rhombohedral F₁₅InZr₃ (space group No. 167) by DFT (r2SCAN) -> one-dimensional rms displacement of In atoms at 0 K 0.033 Å, one-dimensional rms displacement of Zr atoms at 0 K 0.032 Å, one-dimensional rms displacement of F atoms at 0 K 0.063 Å
monoclinic CoK₂O₂ (space group No. 14) by r2SCAN+U -> one-dimensional rms displacement of K atoms at 0 K 0.062 Å, one-dimensional rms displacement of Co atoms at 0 K 0.049 Å, one-dimensional rms displacement of O atoms at 0 K 0.070 Å
mullite-type Mn₂NdO₅ by r2SCAN+U -> one-dimensional rms displacement of Nd atoms at 0 K 0.030 Å, one-dimensional rms displacement of Mn atoms at 0 K 0.035 Å, one-dimensional rms displacement of O atoms at 0 K 0.052 Å
hexagonal AlAuS₂ (space group No. 194) by DFT (r2SCAN) -> one-dimensional rms displacement of Au atoms at 0 K 0.040 Å, one-dimensional rms displacement of Al atoms at 0 K 0.051 Å, one-dimensional rms displacement of S atoms at 0 K 0.046 Å
trigonal O₆PdTeZn (space group No. 163) by DFT (r2SCAN) -> one-dimensional rms displacement of Zn atoms at 0 K 0.044 Å, one-dimensional rms displacement of Pd atoms at 0 K 0.029 Å, one-dimensional rms displacement of Te atoms at 0 K 0.028 Å, one-dimensional rms displacement of O atoms at 0 K 0.052 Å
triclinic F₆In₂Mn (space group No. 2) by r2SCAN+U -> one-dimensional rms displacement of Mn atoms at 0 K 0.047 Å, one-dimensional rms displacement of In atoms at 0 K 0.040 Å, one-dimensional rms displacement of F atoms at 0 K 0.067 Å
rhombohedral O₆RhRuSr₂ (space group No. 148) by DFT (r2SCAN) -> one-dimensional rms displacement of Sr atoms at 0 K 0.040 Å, one-dimensional rms displacement of Rh atoms at 0 K 0.029 Å, one-dimensional rms displacement of Ru atoms at 0 K 0.029 Å, one-dimensional rms displacement of O atoms at 0 K 0.060 Å
α-PbCl2-type manganese difluoride by r2SCAN+U -> one-dimensional rms displacement of Mn atoms at 0 K 0.046 Å, one-dimensional rms displacement of F atoms at 0 K 0.063 Å
chlorspodiosite (Ca₂ClO₄P) by DFT (r2SCAN) -> one-dimensional rms displacement of Ca atoms at 0 K 0.049 Å, one-dimensional rms displacement of P atoms at 0 K 0.040 Å, one-dimensional rms displacement of O atoms at 0 K 0.058 Å, one-dimensional rms displacement of Cl atoms at 0 K 0.059 Å
orthorhombic BiIO₂Sr (space group No. 63) by DFT (r2SCAN) -> one-dimensional rms displacement of Sr atoms at 0 K 0.042 Å, one-dimensional rms displacement of Bi atoms at 0 K 0.032 Å, one-dimensional rms displacement of O atoms at 0 K 0.059 Å, one-dimensional rms displacement of I atoms at 0 K 0.046 Å
monoclinic Cl₆ErNa₃ (space group No. 14) by r2SCAN+rVV10 -> one-dimensional rms displacement of Na atoms at 0 K 0.081 Å, one-dimensional rms displacement of Er atoms at 0 K 0.039 Å, one-dimensional rms displacement of Cl atoms at 0 K 0.066 Å
rhombohedral Li₄Nb₃O₁₂Ta (space group No. 146) by DFT (r2SCAN) -> one-dimensional rms displacement of Li atoms at 0 K 0.089 Å, one-dimensional rms displacement of Ta atoms at 0 K 0.027 Å, one-dimensional rms displacement of Nb atoms at 0 K 0.032 Å, one-dimensional rms displacement of O atoms at 0 K 0.056 Å
hexagonal KSbZn (space group No. 194) by r2SCAN+rVV10 -> one-dimensional rms displacement of K atoms at 0 K 0.066 Å, one-dimensional rms displacement of Zn atoms at 0 K 0.050 Å, one-dimensional rms displacement of Sb atoms at 0 K 0.043 Å
monoclinic Ca₂Li₃Se₆U (space group No. 12) by DFT (r2SCAN) -> one-dimensional rms displacement of Li atoms at 0 K 0.119 Å, one-dimensional rms displacement of Ca atoms at 0 K 0.053 Å, one-dimensional rms displacement of U atoms at 0 K 0.031 Å, one-dimensional rms displacement of Se atoms at 0 K 0.045 Å
orthorhombic Mg₁₄O₁₆SrV (space group No. 47) by r2SCAN+U -> one-dimensional rms displacement of Sr atoms at 0 K 0.035 Å, one-dimensional rms displacement of Mg atoms at 0 K 0.050 Å, one-dimensional rms displacement of V atoms at 0 K 0.037 Å, one-dimensional rms displacement of O atoms at 0 K 0.055 Å
CsH2PO2 (space group Pnma) by DFT (r2SCAN) -> one-dimensional rms displacement of Cs atoms at 0 K 0.055 Å, one-dimensional rms displacement of H atoms at 0 K 0.172 Å, one-dimensional rms displacement of P atoms at 0 K 0.072 Å, one-dimensional rms displacement of O atoms at 0 K 0.090 Å